Calculated properties

MgO / DFT-LDA / theoretical largest energy gap near the Fermi level 4.801 eV / theoretical gap between the highest occupied and lowest unoccupied levels 4.801 eV; vs measured: band gap 7.8 eV (direct)
rhombohedral GeSi9 (space group R3m, #160) / WC / theoretical largest energy gap near the Fermi level 0.438 eV / theoretical gap between the highest occupied and lowest unoccupied levels 0.438 eV